First-principles data

## SnO (tin monoxide), two-dimensional crystal, +2.4% uniaxial strain in its plane, at right angles to a shortest lattice vector, other dimensions held
RPBE results
calculated bandgap energy: 2.73 eV

## CrN (chromium nitride) (space group No. 225), on the lattice of NbN
WC results
net spin moment: 1.41 μB per atom

## TiO (titanium monoxide) (space group No. 221)
SevenNet-l3i5 (machine-learned potential) results
heat of formation: -2.45 eV per atom
measured: TiO (phase not stated): formation enthalpy -542.7 kJ/mol (298.15 K)

## ordered Hf0.5Ti0.5N (space group No. 12)
r²SCAN results
ρ: 9.964 g/cc
average nearest-neighbor distance ⟨dNN⟩: 2.170 Å
a: 11.79 Å
unit-cell parameter b: 3.047 Å
c-axis length: 5.259 Å
conventional-cell β: 116.2 degrees

## intermetallic Co2Ni3Al5 (space group No. 65)
rev-vdW-DF2 results
remark: doubtful: it includes the strain energy of another functional's geometry
heat of formation: -0.64 eV per atom

## intermetallic ZrMnAu (space group No. 12)
GGA-PBEsol results
distance from gold to the closest atom in its first coordination shell: 2.685 Å
longest Au bond length in the first coordination shell: 3.115 Å

## intermetallic LuGdIn2 (space group No. 225)
r²SCAN results
remark: doubtful
density of states N(E) averaged over approximately EF ± 0.2 eV: 0.494 states/eV per atom
spin polarisation in the vicinity of the Fermi level: -2.69 %

## CuGaCr2Se6 (copper gallium chromium selenide) (space group No. 146)
HSE results
calculated bandgap energy: 0.00 eV

## SnMgS2 (space group P4/mmm)
rVV10 results
ρ: 3.865 g/cc
average nearest-neighbor distance ⟨dNN⟩: 2.810 Å
a: 3.980 Å
c-axis length: 5.619 Å
average distance from the Mg site to its 3 nearest neighbors: 2.811 Å

## GaS, sheet, -3% biaxial strain in its plane
CHGNet 0.3.0 (machine-learned potential) results
total energy per atom referenced to zero strain: 12.11 meV atom⁻¹
avg. in-plane σ2D (tension > 0): -2.655 N/m

## Sn2SiS4 (space group P21/c), +3% uniaxial strain along [010]
rev-vdW-DF2 results
volume: 24.5 A^3/atom

## Zr10Al3As3 (space group P-62m)
GGA-PBEsol results
remark: doubtful: it includes the strain energy of another functional's geometry
heat of formation: -0.73 eV per atom

## WMo2N3 (tungsten molybdenum nitride) (space group No. 164)
MACE-MPA-0 (machine-learned potential) results
volume: 10.0 A^3/atom

## Ta2WGe6 (tantalum tungsten germanide) (space group No. 21), -3% uniaxial strain along [100]
GGA-PBE results
density of states N(E) averaged over approximately EF ± 0.2 eV: 0.314 states/eV per atom
total energy per atom referenced to zero strain: 12.43 meV atom⁻¹
uniaxial stress σ (positive in tension): -8.268 GPa

## wurtzite boron nitride
GGA-PBEsol results
VRH shear modulus G: 389.8 GPa
VRH-averaged elastic modulus E: 875.9 GPa
c11: 953.2 GPa
c12: 141.4 GPa
c13: 62.24 GPa
measured: BN (cubic, F-43m): shear modulus 409 GPa (isotropic average); BN (hexagonal, P63/mmc): Young's modulus 84 GPa (ceramic, hot-pressed, parallel direction)

## Hg2PBr (space group No. 156)
GGA-PBE results
volume: 27.3 A^3/atom